- amorphous HfO2-Al2O3 (molar ratio 72.6:27.4): r2SCAN (remark: a learned potential made the glass) DC dielectric constant 15.3